When a neutral Vac(S) center (site 6 of 7) in W2Ta2S7Te in P1 (24-atom simulation cell, with respect to the elemental phases) is calculated with r²SCAN+D3(BJ)-ATM (remark: doubtful: it includes the strain energy of another functional's geometry), the energy of formation is 3.14 eV.

We ran optPBE-vdW on a neutral Bi(i) center in BiIr2O6 in P-31m (27-atom simulation cell, with respect to the elemental phases) (remark: not the ground state; doubtful: it includes the strain energy of another functional's geometry) and found that its energy of formation is 2.56 eV.

We ran optB88-vdW on a neutral Ta(Mo) center (site 2 of 3) in Mo3Nb2Ta in Pmma (24-atom simulation cell, with respect to the elemental phases) (remark: doubtful: it includes the strain energy of another functional's geometry) and found that its energy of formation is 0.07 eV.

When a neutral Mo vacancy in Ti2MoSi2 in P4/mbm (40-atom cell, from the pure elements) is calculated with DFT (LDA) (remark: doubtful: it includes the strain energy of another functional's geometry), the energy of formation is 3.11 eV.

When a neutral Se(Te) center (site 4 of 6) in a sheet of Bi5SbSe3Te6 (30-atom simulation cell, with respect to the elemental phases) is calculated with r²SCAN+rVV10 (remark: doubtful: it includes the strain energy of another functional's geometry), the energy of formation is -0.18 eV.

We ran DFT-PBEsol on a neutral Cu-on-Mg antisite in Mg2YCu9 in C2/m (36-atom cell, from the pure elements) and found that its energy of formation is 0.89 eV.

When a neutral Se interstitial in Hf2Se3 in P21/m (30-atom cell, Se-rich) is calculated with DFT-HSE06 (remark: doubtful: it includes the strain energy of another functional's geometry), the energy of formation is 1.68 eV.

We ran DFT-HSE06 on a neutral O vacancy (site 2 of 3) in Cs4Fe2O5 in C2/c (44-atom cell, from the pure elements) (remark: not the ground state; doubtful: it includes the strain energy of another functional's geometry) and found that its energy of formation is 3.34 eV.

We ran r²SCAN+rVV10 on a neutral Vac(Ba) center in MnBaCO3F2 in P63/m (48-atom simulation cell, with respect to the elemental phases) (remark: doubtful: the cell's symmetry or starting geometry may have kept it from a lower structure) and found that its energy of formation is 7.89 eV.

When a neutral Ni(i) center in Ni2RhSc4 in R-3m (28-atom simulation cell, with respect to the elemental phases) is calculated with r²SCAN+rVV10, the energy of formation is -1.07 eV.

We ran DFT-HSE06 on a neutral Ba(i) center in Mg4BaGe3 in P4/mmm (32-atom simulation cell, with respect to the elemental phases) (remark: doubtful: it includes the strain energy of another functional's geometry) and found that its energy of formation is 2.34 eV.

When a neutral H(i) center in Al3AuNiPdHf3 in P3 (27-atom simulation cell, with respect to the elemental phases) is calculated with DFT-r2SCAN, the energy of formation is 0.10 eV.

We ran DFT-r2SCAN on a neutral N(i) center in La3Si2N3O4 in I-4m2 (60-atom simulation cell, with respect to the elemental phases) and found that its energy of formation is 2.35 eV.

We ran DFT-PBEsol on a neutral N(i) center in RhPdSrGe2 in P4/nmm (30-atom simulation cell, with respect to the elemental phases) (remark: doubtful) and found that its energy of formation is 0.82 eV.

We ran rev-vdW-DF2 on a neutral Te vacancy (site 1 of 6) in CdHg5Te6 in P1 (24-atom cell, from the pure elements) (remark: doubtful: it includes the strain energy of another functional's geometry) and found that its energy of formation is 1.22 eV.

We ran DFT (LDA) on a neutral Vac(Ag) center (4-fold site) in InAg5F8 in I-4 (28-atom simulation cell, with respect to the elemental phases) (remark: doubtful: it includes the strain energy of another functional's geometry) and found that its energy of formation is 0.83 eV.